First-principles data

perovskite CaTiO3 with 4 Sr for Ca and 4 Hf for Ti in 8 formula units, one quasi-random cell, stress-free by LDA (remark: not checked against measurements; the perovskite cell's tilts and polarity may come from its cation order) -> ΔE vs. 0.5 CaTiO₃ (perovskite) + 0.5 SrHfO₃ (perovskite) 126.7 meV per formula unit